Computed values

Task: estimate the rev-vdW-DF2 result for the band of the bend of OH bonded to Si (mixed with the Si-O stretch of OH bonded to Si; motion of the slab's own bonds; 5 modes per cell) at the reacting site after the step Zr-O-H* + HfCl4 → Zr-O-HfCl3* + HCl (earlier: ZrCl4 binds at O-H and loses Cl as HCl, then H2O replaces the grafted group's Cl with OH, releasing HCl (three times)) on (101) surface of α-cristobalite SiO2 with 4.9 Q³ silanols/nm² (supercell cross-section 1.6 nm²) (remark: not checked against measurements; the product may have lower forms).
Answer: IR intensity per cell with the field normal to the surface 290 km/mol